Simulation summary

r2SCAN meta-GGA gives Sc3SiSe2 (C2/c) an elastic tensor component C$_{44}$ of 70.1 GPa, an elastic tensor component C$_{55}$ of 67.9 GPa, an elastic tensor component C$_{66}$ of 56.9 GPa, an elastic tensor component C$_{15}$ of -12.1 GPa, an elastic tensor component C$_{25}$ of 17.5 GPa and an elastic tensor component C$_{35}$ of 2.7 GPa.